Calculated properties

Q: What does r2SCAN with HSE06 band edges give for a Hf₂Si contact to Si(111), with segregated C (remark: this method failed its lab check)?
A: The Φ_Bn is 0.55 eV and the Φ_Bp is 0.57 eV.

Q: What does r2SCAN+rVV10 with HSE06 band edges give for an Ir(001) coating on Ca-ended CaZrO₃(010) (orthorhombic perovskite type)?
A: The Φ_Bn is 2.36 eV.

Q: What does r2SCAN+rVV10 with HSE06 band edges give for a NbB₂(112̄0)/HfSe₂(0001) Schottky contact (remark: this method failed a lab check: a barrier's change between two metals on one substrate)?
A: The Φ_Bn is 0.18 eV and the Φ_Bp is 0.82 eV.

Task: estimate the r2SCAN with HSE06 band edges result for an Y₃Si₅ contact to Si(001), with segregated Sb (remark: this method failed its lab check).
Answer: Φ_Bn 0.50 eV and Φ_Bp 0.62 eV

Q: What does r2SCAN with HSE06 band edges give for a ScAu contact to α-Ga₂O₃(0001) (remark: this method failed its lab check)?
A: The Φ_Bn is 0.16 eV and the Φ_Bp is 4.46 eV.

Task: estimate the r2SCAN with hybrid band edges result for the a-HfMgO₃/GaN interface (remark: a learned potential made the glass; this method failed a lab check: barrier for electrons).
Answer: conduction-band offset ΔE_c (barrier for electrons) 1.75 eV

Task: estimate the r2SCAN+rVV10 with HSE06 band edges result for an Al(111)/Ag₂SeO₄(001) Schottky contact (remark: this method failed a lab check: a barrier's change between two metals on one substrate).
Answer: Φ_Bn 0.66 eV and Φ_Bp 1.38 eV

Task: estimate the r2SCAN with HSE06 band edges result for an AuIn₂ contact to ZnO(0001) (remark: this method failed its lab check).
Answer: Φ_Bn -0.39 eV and Φ_Bp 2.89 eV

Q: What does r2SCAN with hybrid band edges give for the a-Sc₀.₆Ge₀.₄O₁.₇/4H-SiC interface (remark: a learned potential made the glass; this method failed a lab check: barrier for electrons)?
A: The conduction-band offset ΔE_c (barrier for electrons) is 0.598 eV.

Q: What does r2SCAN with HSE06 band edges give for a VB₂ contact to AlGaN₂(0001̄) (remark: this method failed its lab check)?
A: The Φ_Bn is 1.73 eV and the Φ_Bp is 2.45 eV.

Task: estimate the r2SCAN+rVV10 with HSE06 band edges result for P213 PdGa(100) on Cmcm InI(010) (remark: this method failed a lab check: a barrier's change between two metals on one substrate).
Answer: Φ_Bn 0.55 eV and Φ_Bp 0.87 eV

Task: estimate the r2SCAN+rVV10 with HSE06 band edges result for Fm-3m ZrN(100) on Amm2 BaTiO3(100) (remark: this method failed a lab check: a barrier's change between two metals on one substrate).
Answer: Φ_Bn 0.18 eV and Φ_Bp 3.34 eV